Relaxed structures from a DFT study of a Ge vacancy near the interface of SiO2 on Si0.5Ge0.5(001) strained to Si

They can include metastable forms and reference structures, such as a clean host or a free molecule. Learned potentials proposed many of the starting structures, and made any amorphous part.

A periodic cell (Ge87H12O138Si178, charge +1, net moment 1 μB), relaxed in HSE06:
415
Lattice="10.8886 10.8886 0 -10.8886 10.8886 0 0.5626 0.159 30.5215" pbc="T T T"
O 2.909 8.204 0.137
O -7.987 8.14 0.16
O -2.473 2.739 0.332
O -2.501 13.551 0.281
Si 1.744 7.127 0.577
Si -6.892 9.275 0.636
Si 3.984 9.36 0.628
Si -6.424 15.027 0.609
Si 4.445 15.057 0.631
Si 1.725 17.954 0.597
Si -9.508 12.088 0.712
Si 1.349 12.153 0.688
Si -1.662 9.085 0.847
Si -3.572 12.402 0.769
Si 7.333 12.467 0.789
Si -3.357 18.242 0.765
Si -1.717 20.006 0.751
Si -1.382 3.813 0.936
Si -1.435 14.673 0.858
Si -3.191 7.251 1.013
Si 2.879 5.436 1.84
Ge 5.656 8.246 1.936
Si 2.838 16.28 1.883
Ge -5.202 8.154 1.954
Si -8.046 10.823 2.026
Si 2.864 10.937 1.986
Si -2.569 16.387 2.011
Ge 0.155 19.105 1.962
Ge 0.23 8.208 2.06
Si 8.319 10.837 2.127
Ge -5.145 13.661 2.052
Ge 5.775 13.73 2.067
Ge 0.165 2.603 2.212
Si -2.563 10.818 2.152
Ge 0.128 13.522 2.174
Si -2.317 5.468 2.348
Si 1.681 4.029 3.286
Ge -6.657 6.748 3.333
Ge 4.238 6.798 3.303
Ge -6.678 12.283 3.341
Si -9.385 9.519 3.442
Si 1.558 9.621 3.418
Ge 4.255 12.323 3.367
Si 1.554 14.969 3.391
Ge -1.165 17.681 3.436
Si -3.955 9.508 3.479
Si 6.905 9.565 3.479
Si -3.867 15.048 3.471
Si -3.821 4.143 3.567
Ge -1.244 12.176 3.58
Ge 9.648 12.155 3.597
Ge -0.745 6.709 3.789
Si 2.841 8.164 4.713
Si -8 8.155 4.761
Si 2.897 13.665 4.805
Ge -5.328 16.333 4.821
Ge 0.188 16.28 4.845
Si -2.577 19.081 4.796
Si -2.544 2.745 4.923
Ge -5.313 5.435 4.871
Si -2.497 8.156 4.854
Ge 0.169 10.818 4.933
Ge -5.331 10.879 4.878
Ge 5.523 10.882 4.857
Si -8.011 13.659 4.856
Si -2.566 13.666 4.862
Ge 0.162 21.669 4.937
Ge 1.269 6.728 5.886
Si 4.187 4.117 6.231
Si -6.735 9.512 6.218
Si 4.132 9.487 6.213
Ge -9.36 12.253 6.25
Ge -3.937 12.301 6.246
Ge 1.558 12.278 6.234
Ge -3.911 17.709 6.221
Ge 1.577 17.685 6.227
Si -1.224 4.106 6.28
Ge -3.896 6.822 6.252
Si -1.284 9.537 6.292
Ge 6.956 12.241 6.278
Si -1.219 14.967 6.254
Si 4.197 14.979 6.254
Si -1.276 20.363 6.28
Si 2.692 5.415 7.488
Ge 0.101 8.124 7.58
Ge -5.314 8.221 7.638
Ge 5.552 8.198 7.617
Si -8.043 10.848 7.641
Si 2.837 10.84 7.624
Si -2.583 16.297 7.62
Ge 0.147 19.042 7.64
Ge 0.124 2.739 7.665
Si -2.603 5.39 7.652
Si 8.28 10.831 7.663
Si -2.617 10.898 7.665
Ge 0.155 13.638 7.664
Ge 5.574 13.644 7.659
Ge -5.329 13.676 7.656
Si 2.875 16.306 7.666
Si 1.516 4.075 9.029
Ge -1.263 6.768 9.038
Ge 4.085 6.805 8.955
Si 1.496 9.486 8.993
Ge 4.169 12.235 9.021
Ge -6.717 12.256 9.02
Si -3.917 14.988 9.042
Ge -1.246 17.655 9.039
Si 1.504 20.406 9.039
Si 6.926 9.518 9.056
Si -3.948 9.556 9.055
Ge 9.602 12.226 9.076
Ge -1.267 12.264 9.072
Si 1.542 14.965 9.058
Si 6.962 14.961 9.071
Ge 4.201 17.706 9.07
Si 2.864 2.752 10.437
Ge 0.132 5.383 10.447
Ge 5.532 5.421 10.397
Si -2.61 8.173 10.403
Si 2.816 8.197 10.434
Si 8.277 8.155 10.399
Ge 0.118 10.817 10.434
Ge 5.545 10.882 10.447
Si 2.87 13.622 10.448
Ge -5.342 10.902 10.453
Si 8.28 13.635 10.486
Si -2.61 13.659 10.48
Ge 0.143 16.272 10.456
Ge 5.593 16.302 10.475
Si 2.839 19.1 10.46
Ge 0.128 21.722 10.466
Si 4.201 4.077 11.843
Ge 6.95 6.798 11.832
Si -1.304 9.484 11.808
Si 9.58 9.478 11.807
Si -6.737 9.583 11.848
Si 4.142 9.565 11.832
Ge -9.345 12.241 11.842
Ge 1.542 12.216 11.83
Si -1.245 4.069 11.874
Ge -3.896 6.807 11.872
Ge 1.522 6.772 11.851
Ge -3.985 12.297 11.886
Ge 6.896 12.279 11.889
Si -1.245 14.965 11.874
Si 4.204 14.956 11.859
Ge 1.532 17.666 11.856
Ge 0.158 2.722 13.248
Ge 0.05 8.119 13.21
Ge -5.329 8.245 13.189
Ge 5.551 8.238 13.181
Si -2.674 10.803 13.174
Si 8.214 10.794 13.176
Ge 0.156 13.599 13.234
Ge 0.052 19.009 13.208
Si -2.559 5.412 13.287
Si 2.902 5.407 13.252
Si -8.038 10.893 13.318
Si 2.847 10.875 13.311
Si -2.584 16.302 13.265
Si 2.904 16.293 13.256
Ge -5.356 13.691 13.367
Ge 5.534 13.68 13.374
Ge -1.293 12.135 14.502
Ge 9.595 12.135 14.501
Si 1.447 20.339 14.549
Si 1.577 4.063 14.632
Ge 4.247 6.85 14.624
Si 1.447 9.443 14.553
Si 6.891 9.528 14.649
Si 1.574 14.941 14.624
Ge 4.249 17.74 14.623
Si -3.993 9.536 14.654
Si -3.89 15.036 14.729
Si 7.002 15.033 14.732
Ge -1.281 17.669 14.741
Ge -1.266 6.781 14.759
Ge -6.74 12.286 14.823
Ge 4.145 12.274 14.819
Si 0.038 10.722 15.862
Si 10.927 10.723 15.862
Si -2.534 13.546 15.948
Si 2.789 8.171 15.972
Si 8.357 13.545 15.951
Ge 0.224 16.261 16.047
Si 2.789 19.062 15.965
Ge 0.235 5.377 16.066
Ge -5.082 5.716 16.113
Ge 5.807 5.718 16.116
Si -2.655 8.236 16.075
Si 8.231 8.233 16.072
Si 2.996 2.998 16.213
Ge -5.284 10.88 16.166
Ge 5.604 10.873 16.164
Si 2.992 13.878 16.207
O 1.067 0.881 16.582
O 1.065 11.77 16.583
Si -0.824 3.609 17.221
Si -0.827 14.499 17.218
Si 4.218 4.603 17.349
Si 9.415 9.75 17.35
Si 4.214 15.487 17.34
Si 1.815 6.573 17.38
Si -6.917 9.599 17.363
Si 3.973 9.598 17.366
Si -1.472 9.751 17.354
Si -3.589 12.056 17.406
Si 7.299 12.054 17.403
Si 1.808 17.459 17.363
Si 0.788 2.008 17.713
O 2.277 2.663 17.7
Si 0.785 12.898 17.713
O 2.275 13.551 17.697
Ge -3.959 7.178 17.779
Ge 6.932 7.179 17.783
O 3.056 5.636 17.894
O -2.486 10.936 17.89
O 8.4 10.934 17.888
O 3.046 16.518 17.878
H -7.831 10.56 18.036
H 3.059 10.562 18.037
H -1.259 4.018 18.567
O -5.882 14.859 18.621
H -1.262 14.915 18.562
O 5.001 14.858 18.616
O 1.088 7.202 18.689
O -0.912 8.948 18.668
O -4.092 12.905 18.702
O 6.791 12.903 18.698
O 1.082 18.084 18.675
O -0.915 19.834 18.663
Si -5.56 8.553 18.903
Si 5.332 8.555 18.906
O 0.319 1.238 19.051
O 0.313 12.128 19.05
O -3.357 4.474 19.408
Si -0.263 7.668 19.43
Si -4.578 14.292 19.377
Si 6.307 14.292 19.371
O -3.354 15.363 19.418
Si -0.263 18.555 19.424
O -1.3 6.413 19.465
O -1.301 17.301 19.471
Si -2.878 6.018 19.654
O -4.958 9.845 19.735
O 5.934 9.847 19.738
Si -2.878 16.908 19.663
O -6.129 7.528 20.056
O 4.765 7.53 20.059
Si 0.044 1.25 20.638
Si 0.039 12.14 20.637
O 0.159 8.153 20.91
O -5.051 13.994 20.875
O 5.836 13.996 20.869
O 0.167 19.041 20.902
O -1.547 12.077 21.008
O 9.346 12.077 21.005
O 0.682 2.611 21.191
O -3.137 6.309 21.241
Si -5.238 10.405 21.235
Si 5.654 10.408 21.237
O -10.173 10.785 21.235
O 0.712 10.787 21.235
O 0.675 13.503 21.188
O -6.228 11.673 21.296
O 4.661 11.675 21.296
O -3.135 17.2 21.25
O 3.26 13.85 21.539
O -7.624 13.848 21.553
Si -6.307 7.67 21.664
Si 4.584 7.673 21.667
Si -6.163 13.225 21.749
Si 4.721 13.228 21.743
O -3.833 10.884 21.841
O 7.058 10.891 21.844
O 1.61 4.97 21.92
Si 0.06 9.447 21.872
O 1.606 15.857 21.931
Si 0.061 20.332 21.866
O 3.063 7.268 22.02
O 3.062 18.151 22.02
Si 1.79 3.352 22.09
O -5.941 9.2 22.066
O 4.952 9.202 22.069
O -1.516 9.719 22.137
O 9.372 9.715 22.125
Si -2.282 11.142 22.12
Si 8.612 11.141 22.116
Si 1.787 14.238 22.087
O -5.336 6.688 22.491
O 5.55 6.687 22.495
Si -3.847 6.107 22.687
Si -3.849 16.997 22.695
Si 2.345 6.077 22.84
Si 2.347 16.963 22.847
O -3.892 4.552 23.151
O -3.893 15.442 23.159
O 0.808 9.165 23.264
O -5.642 13.399 23.272
O 5.233 13.409 23.267
O 0.805 20.049 23.26
O 1.513 2.843 23.594
O 3.48 5.248 23.64
O -2.142 11.847 23.558
O 8.761 11.841 23.556
O 1.519 13.715 23.588
O 3.485 16.138 23.644
O 1.35 6.701 23.939
O -3.128 6.948 23.869
O -3.138 17.84 23.882
O 1.358 17.592 23.95
Si -4.667 14.379 24.114
Si 6.22 14.38 24.106
H 1.947 3.267 24.337
H 1.972 14.123 24.33
Si 0.692 8.081 24.45
Si 0.689 18.97 24.45
O -0.839 7.782 24.778
O -0.842 18.664 24.772
O 7.229 13.445 24.947
Si -2.77 12.1 25.012
Si 8.128 12.104 25.006
O -3.656 13.452 24.964
Si 3.944 5.131 25.168
Si -2.267 7.225 25.207
O -5.552 15.219 25.177
O 5.348 15.224 25.177
Si 3.937 15.994 25.174
Si -2.266 18.106 25.215
O -3.672 10.811 25.447
O 7.248 10.806 25.453
O 4.123 6.593 25.815
O 1.409 8.643 25.765
O 2.76 15.087 25.837
O 1.391 19.546 25.767
O 2.754 4.277 25.871
O 4.077 17.444 25.858
O -2.103 5.829 26.029
O -1.531 12.331 26.024
O 9.363 12.367 26.016
O -2.095 16.7 26.02
O -2.921 8.36 26.168
O 7.981 8.351 26.189
O -5.432 8.835 26.212
O 5.48 8.861 26.261
Si -3.986 9.552 26.422
Si 6.936 9.563 26.449
H -8.028 10.626 26.372
H 2.854 10.615 26.415
O 0.802 2.707 26.693
O 0.824 13.513 26.723
Si -6.321 7.669 26.922
Si 4.591 7.671 26.925
Si 2.174 9.429 26.946
Si -8.715 9.456 26.928
Si 2.09 14.421 27.145
Si -0.697 2.258 27.15
Si 2.076 3.58 27.156
Si -0.689 13.09 27.165
O -1.489 3.632 27.516
Si -1.86 5.215 27.504
O -7.617 8.412 27.547
O -1.458 14.488 27.5
Si -1.844 16.069 27.487
O 3.28 8.385 27.553
O -7.699 13.515 27.832
O -3.947 10.158 27.933
O 6.996 10.194 27.95
O 3.217 13.509 27.851
O -5.512 15.037 27.923
O 5.372 15.074 27.937
O 5.453 6.832 28.024
O -5.446 6.869 28.038
O 1.105 9.907 28.07
O 1.675 15.614 28.138
O 1.121 20.856 28.054
O 1.67 4.732 28.202
O -0.628 6.043 28.189
O -0.628 16.912 28.181
O -3.224 5.425 28.344
O -5.455 12.34 28.284
O 5.485 12.38 28.266
O -3.213 16.256 28.323
O -0.513 1.196 28.37
O -0.538 12.013 28.381
Si -6.254 13.72 28.516
Si 4.66 13.74 28.531
Si -4.81 5.491 28.606
Si -4.795 16.342 28.584
Si -4.682 11.11 29.009
Si 6.251 11.159 29.011
Si 0.628 5.57 29.098
Si 0.168 10.728 29.096
Si 11.05 10.779 29.065
Si 0.633 16.408 29.069
O 9.953 9.764 29.701
O 1.464 6.777 29.782
O -0.89 9.694 29.783
O -5.74 10.21 29.847
O 5.182 10.263 29.84
O 1.465 17.591 29.793
H -3.084 18.158 29.858
O -3.591 11.782 29.986
O 7.328 11.855 29.99
O -6.429 14.047 30.097
O 4.498 14.042 30.118
O 0.028 15.383 30.148
O 0.026 4.605 30.232
H -2.767 6.887 30.157
H 2.477 13.234 30.227
O -5.054 16.267 30.193
O 5.805 16.308 30.21
H 2.526 2.294 30.278
O 1.019 11.233 30.369
O -9.902 11.251 30.373

A periodic cell (Ge87H12O138Si178), relaxed in HSE06:
415
Lattice="10.8886 10.8886 0 -10.8886 10.8886 0 0.5626 0.159 30.5215" pbc="T T T"
O 2.896 8.177 0.067
O -2.526 2.642 0.195
O -8.012 8.164 0.179
O -2.521 13.551 0.303
Si 1.73 7.106 0.516
Si 3.942 9.324 0.619
Si -6.492 15.035 0.612
Si 1.71 17.967 0.619
Si -6.929 9.318 0.654
Si -9.548 12.126 0.703
Si 1.342 12.081 0.75
Si 4.444 15.046 0.656
Si -1.463 3.75 0.783
Si -3.318 7.315 0.836
Si -1.715 9.091 0.778
Si -3.608 12.412 0.792
Si 7.295 12.413 0.762
Si -3.388 18.239 0.81
Si -1.743 20.009 0.784
Si -1.445 14.664 0.874
Si 2.785 5.416 1.816
Ge 0.178 8.172 1.95
Si 2.836 16.286 1.892
Si -2.489 5.445 2.036
Ge -5.234 8.199 1.954
Ge 5.603 8.234 1.968
Si -8.076 10.88 2.022
Si -2.578 16.38 2.035
Ge 0.141 19.114 1.985
Ge 0.123 2.676 2.138
Si -2.579 10.807 2.138
Si 2.813 10.819 2.058
Ge -5.192 13.681 2.051
Ge 5.758 13.673 2.08
Si 8.298 10.849 2.159
Ge 0.125 13.508 2.184
Si 1.277 4.383 3.323
Ge -6.659 6.764 3.332
Ge 4.153 6.755 3.308
Ge -0.759 6.421 3.402
Si -9.395 9.555 3.441
Ge 4.227 12.263 3.373
Ge -6.753 12.36 3.38
Si 1.555 14.96 3.395
Si -3.81 4.157 3.502
Si -3.917 9.467 3.495
Si 1.479 9.476 3.459
Si 6.881 9.562 3.491
Si -3.89 15.039 3.481
Ge -1.171 17.68 3.452
Ge -1.235 1.337 3.573
Ge -1.253 12.152 3.579
Si 2.706 2.947 4.764
Ge -5.295 5.432 4.842
Si -2.39 8.007 4.775
Si 2.688 7.974 4.799
Si -8.006 8.178 4.754
Ge -5.341 10.895 4.839
Si 2.896 13.643 4.803
Ge -5.359 16.327 4.825
Ge 0.189 16.275 4.849
Si -2.588 19.087 4.804
Si -2.384 2.937 4.916
Ge 0.15 10.778 4.934
Ge 5.531 10.886 4.894
Si -2.576 13.649 4.86
Ge 0.154 21.724 4.926
Si 4.137 4.113 6.225
Ge 1.18 6.448 6.234
Ge -3.857 6.803 6.229
Si 4.079 9.425 6.208
Si -6.721 9.528 6.204
Ge 1.553 12.246 6.224
Ge -9.356 12.32 6.223
Ge -3.933 12.269 6.245
Ge 7.041 12.343 6.243
Si -1.223 14.955 6.247
Si 4.211 14.975 6.231
Ge -3.927 17.705 6.217
Ge 1.58 17.695 6.217
Si -0.937 4.385 6.305
Si -1.264 9.44 6.271
Si -1.273 20.393 6.262
Ge -5.289 8.219 7.605
Ge 5.552 8.201 7.626
Si -2.6 10.839 7.63
Si 2.841 10.823 7.628
Si -8.038 10.883 7.607
Si 8.3 10.876 7.647
Ge -5.341 13.663 7.621
Ge 5.602 13.663 7.65
Si -2.587 16.294 7.61
Si 2.887 16.306 7.644
Ge 0.147 19.061 7.622
Ge 0.163 2.786 7.691
Si -2.54 5.423 7.667
Si 2.802 5.39 7.67
Ge 0.121 8.118 7.667
Ge 0.157 13.62 7.651
Ge 4.16 6.817 9.05
Si 1.514 9.493 9.037
Si 6.939 9.547 9.033
Ge -1.261 12.229 9.048
Ge 4.191 12.236 8.998
Ge -6.71 12.257 9.02
Si -3.921 14.975 9.023
Si 1.551 14.96 9.036
Ge -1.242 17.662 9.018
Ge 4.222 17.708 9.044
Si 1.517 20.427 9.011
Si 1.567 4.042 9.124
Ge -1.271 6.8 9.117
Si -3.94 9.543 9.053
Ge 9.622 12.263 9.071
Si 7.005 14.972 9.058
Si 8.289 8.172 10.381
Ge -5.332 10.898 10.443
Ge 5.558 10.892 10.444
Si 2.888 13.625 10.431
Ge -5.302 16.299 10.44
Ge 0.151 16.274 10.432
Si 2.854 19.109 10.431
Ge 0.15 5.385 10.477
Si -2.621 8.191 10.451
Si 2.84 8.206 10.474
Ge 0.131 10.826 10.453
Si -7.988 13.608 10.499
Si -2.603 13.64 10.45
Si 8.297 13.646 10.497
Ge 5.622 16.314 10.457
Ge 0.148 21.739 10.451
Si -1.293 9.499 11.831
Si 9.597 9.491 11.789
Si -6.729 9.581 11.842
Si 4.165 9.58 11.849
Ge 1.561 12.229 11.831
Si -1.236 14.959 11.849
Si 4.226 14.962 11.839
Ge -3.896 17.696 11.845
Ge 1.545 17.67 11.83
Si -1.23 4.073 11.895
Si 4.232 4.075 11.873
Ge -3.898 6.809 11.896
Ge 1.538 6.775 11.877
Ge -9.33 12.221 11.872
Ge -3.974 12.293 11.879
Ge 6.909 12.285 11.889
Ge 0.061 8.126 13.225
Ge -5.33 8.249 13.199
Ge 5.573 8.24 13.185
Si -2.663 10.816 13.187
Si 8.23 10.797 13.171
Ge 0.169 13.611 13.226
Si 2.918 16.298 13.238
Ge 0.068 19.013 13.19
Ge 0.173 2.719 13.261
Si -2.549 5.414 13.301
Si 2.921 5.406 13.269
Si -8.022 10.876 13.334
Si 2.862 10.888 13.318
Si -2.552 16.301 13.264
Ge -5.329 13.686 13.381
Ge 5.545 13.688 13.371
Ge 9.605 12.134 14.507
Ge -1.275 12.15 14.505
Si 1.592 4.06 14.645
Ge 4.264 6.857 14.63
Si 1.462 9.454 14.559
Si 1.589 14.95 14.615
Ge 4.25 17.741 14.626
Si 1.457 20.328 14.554
Si -3.985 9.54 14.657
Si 6.911 9.53 14.651
Si -3.866 15.04 14.732
Si 7.011 15.032 14.74
Ge -1.254 17.671 14.736
Ge -1.256 6.784 14.771
Ge -6.723 12.285 14.829
Ge 4.159 12.284 14.822
Si 0.05 10.73 15.865
Si 0.049 21.608 15.863
Si 2.8 8.175 15.974
Si 8.368 13.544 15.959
Si -2.514 13.555 15.957
Ge 0.248 16.269 16.048
Si 2.795 19.058 15.976
Ge 0.246 5.377 16.074
Ge -5.076 5.719 16.114
Ge 5.823 5.718 16.116
Si -2.648 8.239 16.08
Si 8.252 8.233 16.07
Si 3.01 2.993 16.223
Ge -5.269 10.882 16.173
Ge 5.619 10.878 16.162
Si 3.002 13.885 16.206
O 1.081 0.878 16.58
O 1.074 11.77 16.602
Si -0.81 3.605 17.228
Si -0.809 14.511 17.222
Si 4.232 4.604 17.35
Si 4.224 15.489 17.342
Si 1.828 6.575 17.382
Si -6.909 9.605 17.362
Si 3.987 9.601 17.363
Si 9.43 9.748 17.354
Si -1.461 9.754 17.352
Si -3.572 12.059 17.407
Si 7.312 12.05 17.409
Si 1.823 17.459 17.377
Si 0.8 2.001 17.715
O 2.291 2.653 17.711
Si 0.796 12.907 17.722
O 2.286 13.559 17.699
Ge -3.957 7.184 17.781
Ge 6.948 7.179 17.78
O 3.071 5.639 17.896
O -2.47 10.941 17.896
O 8.412 10.928 17.895
O 3.061 16.518 17.894
H -7.823 10.565 18.038
H 3.08 10.564 18.044
H -1.239 4.009 18.578
O 5.013 14.85 18.612
O -5.868 14.865 18.626
H -1.238 14.934 18.566
O 1.101 7.2 18.694
O -0.896 8.95 18.665
O -4.077 12.908 18.704
O 6.806 12.897 18.709
O 1.096 18.08 18.691
O -0.899 19.833 18.67
Si -5.56 8.557 18.903
Si 5.345 8.555 18.899
O 0.325 1.22 19.047
O 0.326 12.146 19.066
O -3.346 4.474 19.404
Si -0.254 7.668 19.426
Si -4.564 14.293 19.379
Si 6.319 14.29 19.37
O -3.341 15.364 19.427
Si -0.25 18.555 19.433
O -1.295 6.415 19.462
O -1.29 17.302 19.481
Si -2.873 6.021 19.649
O -4.954 9.845 19.742
O 5.939 9.852 19.733
Si -2.869 16.912 19.662
O -6.144 7.537 20.053
O 4.778 7.532 20.056
Si 0.047 1.248 20.633
Si 0.043 12.146 20.65
O 0.164 8.151 20.91
O -5.04 13.986 20.874
O 5.846 14.004 20.871
O 0.178 19.044 20.912
O -1.544 12.085 21.019
O 9.349 12.078 21.003
O 0.683 2.617 21.169
O -3.132 6.308 21.237
Si -5.239 10.406 21.238
Si 5.652 10.415 21.228
O -10.171 10.79 21.247
O 0.709 10.787 21.242
O 0.68 13.504 21.215
O -3.134 17.212 21.247
O -6.233 11.672 21.299
O 4.664 11.685 21.289
O -7.621 13.856 21.526
O 3.267 13.863 21.536
Si -6.312 7.672 21.662
Si 4.588 7.68 21.661
Si -6.165 13.227 21.74
Si 4.727 13.238 21.739
O -3.837 10.897 21.845
O 7.057 10.893 21.836
O 1.609 4.975 21.907
Si 0.053 9.444 21.87
Si 0.062 20.335 21.874
O 3.066 7.272 22.008
O 1.606 15.861 21.954
O 3.058 18.157 22.031
Si 1.792 3.356 22.069
O -5.937 9.198 22.071
O 4.945 9.212 22.06
O -1.526 9.714 22.119
O 9.37 9.714 22.119
Si -2.283 11.142 22.122
Si 8.611 11.141 22.111
Si 1.798 14.242 22.103
O -5.344 6.676 22.473
O 5.555 6.703 22.498
Si -3.851 6.11 22.68
Si -3.846 17.004 22.692
Si 2.348 6.08 22.827
Si 2.347 16.971 22.865
O -3.892 15.445 23.143
O -3.886 4.558 23.154
O 0.787 9.16 23.269
O -5.657 13.41 23.266
O 5.236 13.417 23.266
O 0.796 20.054 23.274
O 1.521 2.835 23.569
O 3.488 5.249 23.616
O -2.137 11.825 23.569
O 8.752 11.835 23.552
O 1.551 13.711 23.603
O 3.488 16.148 23.66
O 1.357 6.701 23.932
O -3.148 6.971 23.857
O -3.128 17.837 23.88
O 1.361 17.602 23.968
Si -4.668 14.384 24.1
Si 6.224 14.385 24.108
H 1.963 3.248 24.314
H 1.991 14.128 24.348
Si 0.68 8.07 24.45
Si 0.686 18.979 24.469
O -0.847 7.749 24.774
O -0.843 18.664 24.792
O 7.23 13.443 24.945
O -3.659 13.451 24.943
Si -2.776 12.099 25.016
Si 8.111 12.089 25.002
Si 3.933 5.109 25.149
Si -2.288 7.223 25.202
O -5.542 15.234 25.164
O 5.354 15.227 25.18
Si 3.944 15.998 25.189
Si -2.272 18.11 25.224
O 7.209 10.8 25.433
O -3.682 10.816 25.46
O 2.755 4.199 25.801
O 4.062 6.559 25.828
O 1.384 8.64 25.767
O 1.391 19.56 25.781
O 2.769 15.092 25.852
O 4.087 17.446 25.872
O -2.158 5.814 26.005
O -1.542 12.347 26.028
O 9.345 12.324 26.016
O -2.112 16.712 26.04
O -2.923 8.368 26.163
O 7.964 8.361 26.18
O -5.436 8.835 26.237
O 5.452 8.822 26.201
Si -3.989 9.557 26.439
Si 6.891 9.551 26.422
H -8.037 10.63 26.427
H 2.846 10.612 26.374
O 0.793 2.66 26.67
O 0.802 13.551 26.705
Si -6.32 7.666 26.947
Si 4.562 7.655 26.908
Si 2.163 9.44 26.932
Si -8.726 9.452 26.964
Si -0.707 2.226 27.139
Si 2.069 3.546 27.109
Si -0.702 13.117 27.164
Si 2.07 14.442 27.155
O -1.497 3.611 27.467
Si -1.885 5.19 27.473
O 3.268 8.396 27.537
O -1.482 14.504 27.508
Si -1.871 16.084 27.512
O -7.625 8.399 27.566
O -7.709 13.504 27.816
O -3.95 10.162 27.949
O 6.909 10.171 27.925
O 3.172 13.518 27.882
O -5.535 15.038 27.916
O 5.329 15.075 27.944
O 5.434 6.832 28.007
O 1.661 4.748 28.091
O -0.654 6.035 28.134
O -5.446 6.861 28.058
O 1.109 9.944 28.055
O 1.649 15.644 28.134
O 1.103 20.83 28.09
O -0.658 16.925 28.212
O -3.241 5.374 28.329
O -5.462 12.34 28.27
O 5.447 12.381 28.272
O -3.243 16.262 28.341
O -0.531 12.048 28.378
O 10.363 12.062 28.364
Si -6.27 13.716 28.512
Si 4.624 13.741 28.549
Si -4.829 16.343 28.591
Si 6.068 16.361 28.619
Si 0.61 5.535 29.024
Si -4.699 11.117 29.018
Si 6.181 11.131 29.003
Si 0.157 10.75 29.082
Si 11.026 10.765 29.091
Si 0.61 16.418 29.09
O 1.436 6.728 29.733
O -0.929 9.721 29.72
O 9.92 9.756 29.725
O -5.765 10.22 29.845
O 5.099 10.259 29.83
O 1.445 17.596 29.817
H -2.988 7.153 29.933
H -3.114 18.156 29.901
O -3.616 11.797 29.997
O 7.274 11.763 29.998
O 0.004 4.496 30.086
O -6.448 14.034 30.089
O 4.48 14.047 30.133
H 2.502 2.258 30.211
O 5.775 5.387 30.191
O 0.016 15.372 30.155
O 5.818 16.282 30.224
H 2.574 13.118 30.316
O -9.943 11.246 30.401
O 0.988 11.224 30.378
